A neutral Ba vacancy in BaTiO3 in Pm (30-atom cell, from the pure elements) was studied in DFT (PBEsol), where its formation energy E_f equals 8.99 eV.
Within DFT (PBE), the (010) surface plane of MoTi in Cmmm (film thickness 4.7 Å) is found to have an average distance from each atom to its closest neighbor of 2.639 Å, an extent of the slab's atomic coordinates along the surface normal of 2.237 Å and a minimum interatomic distance of 2.602 Å.
The (0001) surface plane of hcp gold in P63/mmc (film thickness 7.3 Å) was studied in DFT-LDA (remark: doubtful: the k-mesh, or the interpolation on it, may be too coarse), where its work function equals 5.61 eV. Measurements on Au (Fm-3m) find a work function of 5.1 eV (approximate value).
Within vdW-DF-cx, the (001) surface of ZrTa2C3 in Immm (19.3 Å film) (remark: doubtful: it includes the strain energy of another functional's geometry) is found to have a γ_surf of 4.21 J/m^2.